Computed values

When SiH3(NiPr2) adsorbed on bare α-Al2O3(0001) (coverage 0.73 per nm², reacted: split into SiC6H16N (on Al and O) and H (on Al), 1 Si-H bond opened) is calculated with ωB97M-V//r²SCAN+rVV10 (remark: not checked against measurements; other products may be lower), the E_ads for reactive adsorption from the gas phase (negative if exothermic) is -2.32 eV.

When Ta(NtBu)(NEt2)3 adsorbed on hydroxylated anatase TiO2(001), with 4.7 terminal OH per nm² (coverage 0.39 per nm², reacted: TaC16H40N4 (with H from the surface, unbound)) is calculated with HSE06-D3//r²SCAN+rVV10 (remark: not checked against measurements; the real surface's reconstruction is left out; other products may be lower), the E_ads for reactive adsorption from the gas phase (negative if exothermic) is -2.18 eV.

When Cu(100) with adsorbed MoO2Cl2 and no other surface species or termination layer (coverage 0.99 per nm², reacted: split into MoO2Cl (on Cu) and Cl (on Cu), 1 Mo-Cl bond opened) is calculated with vdW-DF2 (remark: the same calculation in r2SCAN+rVV10 missed its lab check; other products may be lower), the E_ads for reactive adsorption from the gas phase (negative if exothermic) is -1.00 eV.

We ran r²SCAN+rVV10 on HfCp(NMe2)3 adsorbed on Si(100)-(2×1), with one F on each dimer atom (coverage 0.85 per nm², reacted: split into HfC9H17N2F (with F from the surface, unbound) and C2H6N (on Si), 1 Hf-N bond opened) (remark: not checked against measurements; other products may be lower) and found that its E_ads for reactive adsorption from the gas phase (negative if exothermic) is -1.81 eV.